When the oxygen-vacancy–fluorine complex near the interface of m-HfO<sub>2</sub>(001) grown on a-SiO<sub>2</sub> (depth in a-SiO<sub>2</sub> = 6.2 Å, relative to interface 1) is calculated with DFT (r2SCAN) (remark: one site in one model; not checked against measurements), the binding energy of F relative to a free F atom (positive if bound), charge state +1 before and after binding is 7.00 eV, the binding energy of F relative to a free F atom (positive if bound), charge state 0 before and after binding is 3.71 eV, the binding energy (positive if bound) relative to a free F atom (Fermi level at mid-gap of monoclinic HfO2) is 5.23 eV and the binding energy (positive if bound) relative to a free F atom (Fermi level at the CBM of monoclinic HfO2) is 4.66 eV.